Computed values

La2CoAu in Amm2 | r2SCAN meta-GGA | ⟨V_Bader⟩(La) 23.9 Å³ | ⟨V_Bader⟩(Co) 21.9 Å³ | ⟨V_Bader⟩(Au) 30.1 Å³
monoclinic Ag₂CaF₆Pd in C2/m | r2SCAN shifted to the HSE06 gap | n(589 nm) at 16° from c 1.74 | RI at 589 nm (along b) 1.77 | RI at 589 nm (vibration direction 27° from a) 1.82